Simulation summary

compound & symmetry & theory & remark & result \\
\hline
hexagonal LaNbSn$_{3}$ & P6$_{3}$/mmc & DFT (r2SCAN) & - & E$_{f}$ -0.5 eV atom⁻¹ \\
rock salt dysprosium phosphide & - & hybrid DFT (HSE06) & 4f levels left out & calculated energy gap 0.0 eV \\
monoclinic K$_{2}$NpSbSe$_{4}$ & P2/m & r2SCAN+rVV10 & - & effective mass of electrons 0.34 mₑ \\
trigonal MnFe$_{4}$Zn & P-3m1 & DFT (r2SCAN) & - & rigidity modulus 52.8 GPa; Young's modulus of elasticity 140 GPa; Poisson coefficient 0.32; mass per unit volume 7.71 g/cm³; bulk modulus (K) 129 GPa; universal anisotropy index A^U 5.4 \\
orthorhombic FeNiCuGe$_{2}$ & Pmma & DFT (r2SCAN) & - & Ni–Ge nearest-neighbor distance 2.37 Å; Fe–Ge nearest-neighbor distance 2.46 Å; distance between nearest copper atoms 2.50 Å \\
triclinic C$_{14}$H$_{11}$CrNO$_{2}$ & P-1 & r2SCAN+rVV10 & - & electron occupation of the 2p subshell per nitrogen atom 3.1; N 2p-band center vs. VBM (occupied states) -5.52 eV; electron occupation of the 1s subshell per hydrogen atom 0.6; H 1s-band center vs. VBM (occupied states) -6.98 eV; electron occupation of the 3d subshell per chromium atom 5.1; Cr 3d-band center vs. VBM (occupied states) -1.38 eV \\
monoclinic Sn$_{2}$OF$_{2}$ & C2/m & r2SCAN+rVV10 & - & electron occupation of the 2p subshell per fluorine atom 5.6; F 2p-band center vs. VBM (occupied states) -4.90 eV \\
orthorhombic Rb$_{2}$TeSe$_{2}$ & Cmc2$_{1}$ & r2SCAN+rVV10 & - & Te–Se nearest-neighbor distance 2.58 Å; Rb–Se nearest-neighbor distance 3.48 Å \\